Calculated properties

According to HSE06-D3(BJ)//r2SCAN+rVV10 with a CCSD(T) cluster correction, the etch step (*CH2)SiF3 + HF(g) → *CH3 + SiF4(g) (HF breaking the last Si-C back bond) on α-cristobalite SiO2(101) with 4.9 single silanols per nm² (1.63 nm² cell) (remark: r2SCAN+rVV10 missed its lab check on barriers) has an activation energy from the adsorbed state of 2.17 eV, an E(TS) − E(separated reactants) of 1.60 eV and a reverse barrier height measured from the adsorbed product state of 2.88 eV.
According to r2SCAN+rVV10, the etch step (*Ge)SiCl3 + HF(g) + H2O(g) → *GeH + H2O(g) + SiCl3F(g) (HF breaking the last Si-Ge back bond, with H2O as the proton's relay) on Ge(111), with one H on each top Ge atom (1.25 nm² cell) (remark: this method missed its lab check on barriers) has an activation energy from the adsorbed state of 1.55 eV, an E(TS) − E(separated reactants) of 0.73 eV and a reverse barrier height measured from the adsorbed product state of 2.00 eV.